WC gives TaVRu2 (P4/mmm) a density of states within about 0.2 eV of the Fermi level of 0.963 states/eV per atom and a mean Fermi velocity of 3.472 10⁵ m/s.
DFT-PBEsol gives YbPd2Pb2 (I4/mmm) (at 4.5 GPa) a density of states within about 0.2 eV of the Fermi level of 0.431 states/eV per atom.
DFT-PBE predicts that TiNbCSi (R3m) (at 6 GPa) has a density of states within about 0.2 eV of the Fermi level of 0.584 states/eV per atom and a mean Fermi velocity of 4.248 10⁵ m/s.
rev-vdW-DF2 predicts that TaMoS3Se (P3m1) (+0.8% biaxial strain parallel to (0001)) has a density of states within about 0.2 eV of the Fermi level of 0.422 states/eV per atom, an energy relative to the unstrained cell of 1.718 meV/atom and a mean in-plane stress, positive in tension of 1.935 GPa.
DFT (r2SCAN) gives CrMnO4 (Cmmm) a density of states within about 0.2 eV of the Fermi level of 0.203 states/eV per atom, a spin polarisation near the Fermi level of -99.04 % and a largest spin moment on one atom of 2.617 μB.
DFT (r2SCAN) gives GeSi7 (R3) (-1% biaxial strain parallel to (0001)) (remark: doubtful) a density of states within about 0.2 eV of the Fermi level of 0.080 states/eV per atom.
vdW-DF2 predicts that SrNiSnH (P4/nmm) has a density of states within about 0.2 eV of the Fermi level of 0.343 states/eV per atom.
revPBE gives Fe2Ni (P-3m1) (+1.5% biaxial strain parallel to (10-10)) a density of states within about 0.2 eV of the Fermi level of 1.173 states/eV per atom, a mean Fermi velocity of 2.730 10⁵ m/s, a spin polarisation near the Fermi level of -60.30 % and a largest spin moment on one atom of 2.530 μB.